First-principles data

When the gas-phase reaction Zn(C2H5)(dmap) → Zn(C2H5)(CH3) + CH3N(CH3)CH2CHO (dmap: 1-dimethylamino-2-propoxide) is calculated with ωB97M(2)//PBE0-D3(BJ) (remark: not checked against measurements), the ΔH_298K of reaction is 159.8 kJ/mol.
When gaseous NMe2⁺ (triplet, cation of: dimethylaminyl radical) is calculated with ωB97X-D3(BJ) (remark: a ground state's spin is unsure; the ion is taken intact, though it has a lower isomer), the sum of Hirshfeld atomic charges within each CH<sub>3</sub> group is 0.41 e, the stockholder (Hirshfeld) charge on N is 0.17 e, the Hirshfeld spin density on each CH<sub>3</sub> group is 0.31 and the net Hirshfeld spin population at the N site is 1.38.
When L12 Ni3Si(111) with a flat, clean surface (primitive 2D unit cell of the surface) is calculated with r2SCAN meta-GGA (remark: not checked against measurements), the probability of electron reflection into another band is 0.31.
We ran B3LYP-D4/C-PCM on the third transition state for Si–N bond cleavage by aqueous H<sub>3</sub>PO<sub>4</sub> in the silicon nitride cluster model Si(NH<sub>2</sub>)<sub>2</sub>(OH)-NHSiH<sub>3</sub> (3 further explicit waters, etchant at 1 mol/L, associative path; at this point: Si-N breaks) and found that its Si–N distance to the leaving group is 2.920 Å and its magnitude of the unstable-mode frequency is 66 cm^-1.
We ran r²SCAN+rVV10//rev-vdW-DF2 on C2H6 adsorbed on Al-terminated RuAl(100) (remark: the same calculation in rev-vdW-DF2 missed its lab check) and found that its adsorption energy E<sub>ads</sub> (negative = bound) is -0.21 eV and its ΔE<sub>form</sub> (ref. CH<sub>4</sub>(g) and H<sub>2</sub>(g)) is 0.59 eV.
When a substitutional Te atom in Si (spin magnetic moments of 1 and 0 μB in charge states +1 and 0, respectively) is calculated with HSE06 hybrid DFT (remark: such energies were too low in their lab check), the classical (Franck-Condon) emission energy for radiative electron capture at charge +1 is 0.12 eV, the vertical optical transition energy for electron ionization at q = 0 is 0.15 eV, the vertical emission energy for radiative capture of a hole by the defect in charge state 0 is 0.99 eV and the E<sub>abs</sub> for hole photoemission to the valence band from q = +1 (vertical) is 1.02 eV.
We ran r2SCAN meta-GGA on a Ga atom (bonded to 4 O; 3.21 Å from the defect) at interstitial H (charge -1; as H on metal; nearest metals Ga at 1.6 Å, Zn at 2.1 Å, Ga at 2.7 Å, Ga at 3.1 Å and Ga at 3.2 Å) in amorphous In-Ga-Zn oxide (In:Ga:Zn = 1:2:1) (remark: such values missed their lab check; a learned potential made the glass; usually not the lowest form at this charge; includes a lasting rearrangement of the glass) and found that its ⁷¹Ga quadrupole coupling C_Q (eQV_zz/h) is -8.2 MHz and its asymmetry η<sub>Q</sub> of the quadrupole coupling tensor is 0.74.
We ran ωB97X-D3(BJ) on the transition state of the gas-phase reaction CoCp(CO) + Si(NH2)(OSiH3)3 → CoH(NHSi(OSiH3)3)Cp(CO) (triplet path; second reactant: a molecular model of an amino group on oxide; surface modeled: silicon oxynitride) and found that its interatomic distance R(H-N) of the cleaving bond is 1.69 Å, its Mayer bond order of the breaking H–N bond is 0.19, its distance between the Co and H atoms of the bond being made is 1.47 Å, its Mayer bond order of the incipient Co···H bond is 0.67, its distance between the Co and N atoms of the bond being made is 1.90 Å and its Mayer bond order of the incipient Co···N bond is 0.78.
When the gas-phase dissociative electron attachment e⁻ + B(OMe)3 → B(OMe)2 + OCH3⁻ is calculated with ωB97M-V//ωB97X-D3(BJ) (remark: not checked against measurements), the thermodynamic threshold energy at 0 K is 4.33 eV.
When one HCl molecule in hydrogenated amorphous silicon carbonitride (SiCN:H) with 39% H (modelled as Si36N22C28H54) (at one cell's bottleneck, centred 0.98 Å from the nearest atom of the undisturbed glass, closest contact H to H 2.05 Å) is calculated with transition-state theory on r²SCAN+rVV10 (remark: not checked against measurements; the glass is a bond-switching model; may hold only below about 10^4 Pa; for the intact gas, which may also react with the glass; the gas reacts beyond the saddle; uncertain by an order of magnitude or more; a real film may be far more permeable), the log₁₀ gas permeability in mol·m/(m²·s·Pa), that cell, dilute limit, 25 °C is -44.3.
When the reaction MoOCl4* → MoOCl3* + Cl* on Si-terminated Mo5Si3(110) is calculated with r²SCAN+rVV10//rev-vdW-DF2 (remark: the same calculation in rev-vdW-DF2 missed its lab check; it probably has a faster way to split), the transition-state energy relative to the adsorbed reactant is 0.12 eV and the TS energy vs. gas-phase reactant is -3.72 eV.
We ran HSE06 hybrid DFT on a vacancy of O next to a vacancy of O in rhombohedral LaAlO3 (space group R-3c) (in its lowest form at each charge) (remark: rough, as the host's stress is far from linear; the supercell may bias an open shell's anisotropy; not checked against measurements) and found that its Fermi level above E<sub>V</sub> at which the stable charge state changes between +1 and 0, for a hydrostatic volume change of -1.5% is 3.925 eV, its Fermi level above E<sub>V</sub> at which the stable charge state changes between +1 and 0, for a hydrostatic volume change of +1.5% is 3.961 eV, its thermodynamic transition level ε(+1/0) relative to the valence band maximum under +2% biaxial strain in the (001) plane is 3.912 eV, its CTL (+1/0) from the valence band edge at -1% strain, [100] uniaxial loading, most favourable orientation is 3.833 eV and its CTL (+1/0) from the valence band edge at +1% strain, [100] uniaxial loading, most favourable orientation is 3.902 eV.
When the dissociation of adsorbed SiFCH<sub>3</sub> into adsorbed CH<sub>3</sub> and SiF on the Si-terminated Mo<sub>3</sub>Si(110) surface is calculated with r²SCAN+rVV10//rev-vdW-DF2 (remark: not checked against measurements), the energy of reaction with all species adsorbed separately is 0.15 eV.
When the aqueous ionization of [Zn(HO<sub>2</sub>)(H<sub>2</sub>O)<sub>5</sub>]⁺ to [Zn(HO<sub>2</sub>)(OH)(H<sub>2</sub>O)<sub>3</sub>] and H⁺ accompanied by H<sub>2</sub>O loss (ligand, in any protonation state: peroxide) is calculated with ωB97M-V/C-PCM//B3LYP-D4 with no outer waters and a literature proton hydration energy (remark: the same calculation in ωB97M-V/SMD missed its lab check), the pKa (25 °C) is 7.7.
We ran HISS on Si• with Ge, O and Si back bonds near the interface of HfO<sub>2</sub>/SiO<sub>2</sub> on Si<sub>0.5</sub>Ge<sub>0.5</sub>(001) coherently strained to Si (0.4 Å into the Si0.5Ge0.5 from interface 4, the lower (001) face of Si0.5Ge0.5 against SiO2, Fermi level at the VBM of Si0.5Ge0.5, against H2 molecules) (remark: one site in one model; not checked against measurements) and found that its ΔE<sub>f</sub> (q = +1) from the H-terminated site is 1.53 eV, its ΔE<sub>f</sub> (q = 0) from the H-terminated site is 1.45 eV and its ΔE<sub>f</sub> (q = -1) from the H-terminated site is 2.29 eV.
When GaMe3 adsorbed on Ge(100)-(2×1), with one OH and one H on each dimer, and every OH on the same side of the row (coverage 0.78 per nm², reacted: split into GaC2H7O (with OH from the surface, on O) and CH3 (on Ge), 1 Ga-C bond opened) is calculated with r²SCAN+rVV10 (remark: not checked against measurements; other products may be lower), the reactive adsorption energy E<sub>ads</sub> vs. gas-phase adsorbate (more negative = stronger binding) is -1.69 eV.
When polar orthorhombic (Pca21) HfO2 with uncompensated vacancies on 3.12% of the O sites ((111) film at +2% biaxial strain, Hf32O62 cell) is calculated with r2SCAN meta-GGA (remark: not checked against measurements), the mean static k value at fixed strain is 24.2, the out-of-plane static relative permittivity of the film, strain-clamped is 22.3, the mean optical dielectric constant is 5.05, the κ along the long axis a (static, fixed strain) is 20.7, the ε<sub>b</sub> at fixed strain (static) is 26.5 and the ε<sub>cc</sub>(0) at fixed strain, c being the polar axis is 25.5.
When the gas-phase reaction Ga(mmp)3 → Ga(mmp)2 + mmp (mmp: 1-methoxy-2-methyl-2-propoxo) is calculated with ωB97M-V//PBE0-D3(BJ) (remark: not checked against measurements), the DH_298 (bond dissociation enthalpy) is 406.7 kJ/mol, the Gibbs free energy change of the reaction at 298 K and 1 bar is 340 kJ/mol, the Gibbs free energy change of the reaction at 500 K and 1 bar is 292 kJ/mol and the Gibbs free energy change of the reaction at 700 K and 1 bar is 245 kJ/mol.
When AlMe3 adsorbed on fluorinated monoclinic HfO2(-111), with 18.3 F per nm² (0.76 intact molecules per nm²) is calculated with HSE06-D3//r²SCAN+rVV10 (remark: not checked against measurements; partly dissociated, with a bond stretched by over 18%; the surface is metastable, as it has a lower form; at best metastable, as a reacted form is lower in r2SCAN+rVV10; a bond of the surface opens), the adsorption energy relative to ½ Al2Me6 is -0.51 eV.
When Si<sub>3</sub>Ge:Sb (P-4m2, [Sb] = 3.8×10²⁰ cm⁻³, 3.12% of Ge sites) (neutral dopants arranged periodically in an ordered alloy, fixed undoped r2SCAN cell, without spin-orbit interaction) is calculated with r2SCAN meta-GGA (remark: not checked against measurements; the sampled k-points may miss some valleys), the E<sub>F</sub> − E<sub>C</sub> is 0.307 eV.
When the band of the antisymmetric N-H stretch of weakly hydrogen-bonded NH2 bonded to Ga (the lower in wavenumber of 2 such; 3 modes per cell) on GaN(0001) with a full mixed monolayer on the first-layer Ga atoms (75% NH<sub>2</sub>, 25% NH<sub>3</sub>) (cell area 1.0 nm²) is calculated with DFT (PBEsol) (remark: not checked against measurements; the slab has an unscreened polarization field), the surface-normal component of the infrared intensity per cell is 0.0 km/mol.
We ran LAK with a full core hole on r²SCAN geometries on the O atom (of those within 4 Å) whose 1s level changes most at an O vacancy (charge +2) in amorphous indium-zinc oxide (1:1 In:Zn) (remark: such values missed their lab check; a learned potential made the glass; some sites aren't minima in HSE06; some sites include a lasting rearrangement of the glass) and found that its average oxygen K-edge X-ray absorption threshold of 16 sites, taken where the cross section reaches 0.25 Mb with 1 eV broadening and calibration against the measured peak of ZnO is 531.32 eV, its lower end of the range of oxygen K-edge onsets across 16 sites (defined at 0.25 Mb, 1 eV spectral broadening, energy axis calibrated with the measured ZnO peak) is 530.72 eV, its maximum O K-edge absorption onset over 16 sites (cross-section threshold 0.25 Mb, 1 eV broadening, calibrated to the measured ZnO peak) is 531.91 eV, its 1σ dispersion in the onset position of the oxygen K absorption edge over 16 sites is 0.33 eV, its O K-edge absorption onset averaged over the 6 sites bonded to 2 In and 2 Zn (0.25 Mb threshold, 1 eV broadening, calibrated to the measured ZnO peak) is 531.43 eV and its O K-edge absorption onset averaged over the 4 sites bonded to 3 In and 1 Zn (0.25 Mb threshold, 1 eV broadening, calibrated to the measured ZnO peak) is 531.42 eV.
We ran r²SCAN-D4//ωB97X-D3(BJ) (ωB97X-V for some structures) on an intermediate in the gas-phase exchange of ligands between MoI<sub>4</sub> and BH<sub>3</sub> to give MoHI<sub>3</sub> and BH<sub>2</sub>I (triplet state, old and new bonds both present) (remark: not checked against measurements) and found that its H<sub>rel</sub> (298 K, separated reactants as zero) is -81.9 kJ/mol.
We ran r2SCAN meta-GGA on ZrKS<sub>2</sub> (space group R-3m) (r2SCAN-optimized geometry) (remark: the lattice has imaginary phonons at 295 K in one or more functionals) and found that its ballistic-limit conductance per cross-sectional area, current crossing the (0001) plane is 0.115 ×10¹⁵ S/m², its ballistic-limit conductance per cross-sectional area, current crossing the (10-10) plane is 0.473 ×10¹⁵ S/m², its ballistic-limit conductance per cross-sectional area, current crossing the (11-20) plane is 0.467 ×10¹⁵ S/m² and its ballistic-limit conductance per cross-sectional area, current crossing the (10-11) plane is 0.468 ×10¹⁵ S/m².
When a single N-for-O substitution in an amorphous oxide with cation composition In:Ga:Zn = 1:3:2 (fourfold-coordinated O site, originally 1.79 Å from Ga, 1.94 and 2.10 Å from two Zn, 2.41 Å from In) is calculated with r2SCAN meta-GGA (remark: a learned potential made the glass; not checked against measurements, and a related check on crystals missed; one site in one model; includes a lasting rearrangement of the glass), the ε(−/+) − E<sub>v</sub> is 0.93 eV.
When CO adsorbed on W(110) is calculated with detailed balance with unit sticking on optB88-vdW//rev-vdW-DF2 (remark: the same calculation in rev-vdW-DF2 missed its lab check on binding energies), the log10 of the thermal desorption rate constant k<sub>des</sub> in s⁻¹ at 200 °C is -4.0, the log10 of the thermal desorption rate constant k<sub>des</sub> in s⁻¹ at 300 °C is -0.5 and the log10 of the thermal desorption rate constant k<sub>des</sub> in s⁻¹ at 400 °C is 1.9.
We ran B2GP-PLYP-D3(BJ)//ωB97X-D3(BJ) on Cl⁻ formation from gaseous ZrCl<sub>3</sub>(OSiH<sub>3</sub>) by electron-induced ion-pair dissociation, leaving ZrCl<sub>2</sub>(OSiH<sub>3</sub>)⁺ (remark: not checked against measurements) and found that its thermodynamic threshold energy at 0 K is 8.78 eV.
When an O vacancy near the interface of amorphous Al2O3 on amorphous InGaZnO4 (1.5 Å into the amorphous InGaZnO4 from interface 1) is calculated with TASK (remark: one site in one model; shallow levels aren't counted; a nearby site is lower; a lower state of another sort isn't counted; the carrier is trapped on other atoms nearby; a lower structure may be missing), the equilibrium charge state for E<sub>F</sub> = E<sub>VBM</sub> of a-InGaZnO<sub>4</sub> is 2 e and the q at E<sub>F</sub> = E<sub>CBM</sub> of amorphous InGaZnO<sub>4</sub> is 0.00 e.
When Zn:HfO<sub>2</sub> in the non-polar Pbcn phase, with Zn on 9.38% of cation sites and compensating V_O on 4.69% of O sites (unstressed, disorder represented by a single Hf<sub>29</sub>Zn<sub>3</sub>O<sub>61</sub> quasirandom cell) is calculated with r2SCAN meta-GGA (remark: not checked against measurements), the energy relative to the polar o-phase (Pca2_1) is 80.4 meV per formula unit.
We ran DFT (PBEsol) on F on O's site next to a vacancy of O in wurtzite ZnO (space group P63mc) (in the lowest form on its migration path) (remark: a rival form or path lies close; not checked against measurements) and found that its P<sub>min</sub> (q = +1, E<sub>F</sub> at VBM), lowest principal value of the elastic dipole tensor P<sub>ij</sub> (P > 0 for expansion) is -5.2 eV, its middle eigenvalue of the elastic dipole tensor, charge state +1, E<sub>F</sub> at the valence band maximum (positive for lattice expansion) is -4.3 eV and its highest principal component of the elastic dipole tensor, P<sub>max</sub> (charge state +1, Fermi level at the valence band maximum, positive for expansion of the host) is -2.2 eV.
We ran r2SCAN meta-GGA on an O atom (bonded to 2 Ga and 2 Zn at 1.88 to 2.08 Å) in amorphous InGaZnO4 (defect-free, quenched sample 4) (remark: such values missed their lab check; a learned potential made the glass) and found that its electric quadrupole coupling constant C_Q of the O-17 nucleus is 2.30 MHz and its asymmetry η<sub>Q</sub> of the quadrupole coupling tensor is 0.43.
When an H atom (neighbours Zn at 1.70 Å (which has 4 O), In at 2.30 Å (4 O); nearest O at 2.31 and 2.46 Å) at interstitial H (charge 0; as H on metal; nearest metals Zn at 1.7 Å, In at 2.3 Å, Zn at 2.5 Å, Ga at 2.6 Å and Ga at 3.2 Å) in amorphous indium gallium zinc oxide with an atomic ratio of In:Ga:Zn = 1:3:6 is calculated with r2SCAN meta-GGA (remark: a learned potential made the glass; the structure isn't a minimum in HSE06; this form is never the stable one in HSE06), the isotropic hyperfine constant A<sub>iso</sub> of ¹H is 809 MHz, the smallest-magnitude principal value of the ¹H hyperfine tensor is 808 MHz, the ¹H A-tensor principal value (middle by absolute value) is 809 MHz and the principal ¹H hyperfine coupling constant of greatest magnitude is 811 MHz.